First-principles data

CHGNet 0.3.0 (machine-learned potential) predicts that AlB₃P₄ (Cm) (biaxial ε∥ = +1.6%, (010) plane) has a total energy per atom referenced to zero strain of 3.504 meV atom⁻¹ and a mean in-plane stress σ∥ (positive = tensile) of 2.707 GPa. PBEsol+D3(BJ) gives zinc-blende CdTe (F-43m) (+1.5% uniaxial strain along [110]) a total energy per atom referenced to zero strain of 0.859 meV atom⁻¹ and a uniaxial stress σ (positive in tension) of 0.570 GPa. CHGNet 0.3.0+D3(BJ) (machine-learned potential) gives Ba₅P₄ (Cmce) (biaxial ε∥ = +1.5%, (001) plane) a total energy per atom referenced to zero strain of 1.573 meV atom⁻¹ and a mean in-plane stress σ∥ (positive = tensile) of 0.458 GPa. DFT (PBEsol) predicts that Cs₂ThBr₅I (I4mm) (uniaxial strain ε = -1.6% along [100]) has a total energy per atom referenced to zero strain of 0.470 meV atom⁻¹ and a uniaxial stress σ (positive in tension) of -0.245 GPa. DFT (LDA) predicts that Mg₂CdZn₃Te₆ (P3m1) (biaxial ε∥ = +0.8%, (0001) plane) has a total energy per atom referenced to zero strain of 1.009 meV atom⁻¹ and a mean in-plane stress σ∥ (positive = tensile) of 0.660 GPa. DFT (PBEsol) predicts that YSc₂AlN₄ (Cmmm) (under biaxial strain of +3.6% in the (010) plane, other dimensions fixed) has a total energy per atom referenced to zero strain of 38.59 meV atom⁻¹ and a mean in-plane stress σ∥ (positive = tensile) of 13.80 GPa. MEAM (force field) predicts that A15 V₃Pt (uniaxial strain ∥ [110]: +1.5%, transverse dimensions constant) has a total energy per atom referenced to zero strain of 2.760 meV atom⁻¹ and a uniaxial stress σ (positive in tension) of 4.140 GPa. DFT (r2SCAN) predicts that RbSnInBr₄Cl₂ (C2) (biaxial ε∥ = -2.4%, (001) plane) has a total energy per atom referenced to zero strain of 3.262 meV atom⁻¹ and a mean in-plane stress σ∥ (positive = tensile) of -0.572 GPa. DFT (r2SCAN) gives InGa₄P₃As₂ (R3m) (uniaxial strain ε = +1.5% along [11-20]) a total energy per atom referenced to zero strain of 1.861 meV atom⁻¹ and a uniaxial stress σ (positive in tension) of 1.767 GPa. optB86b-vdW gives rhombohedral KNbO₃ (R3m) (shear strain of +1.5% between the [11-20] and [1-100] directions) a total energy per atom referenced to zero strain of 0.645 meV atom⁻¹ and a σ_shear of 1.055 GPa. PET-MAD-S 1.6 (machine-learned potential) gives SnCd4Se5 (I-4) (+1% biaxial strain in the (001) plane) a total energy per atom referenced to zero strain of 0.550 meV atom⁻¹ and a mean in-plane stress σ∥ (positive = tensile) of 0.277 GPa. r2SCAN+rVV10 gives Sn₂O₃ (R-3) (biaxial ε∥ = +2.4%, (0001) plane) (remark: doubtful) a total energy per atom referenced to zero strain of 11.49 meV atom⁻¹.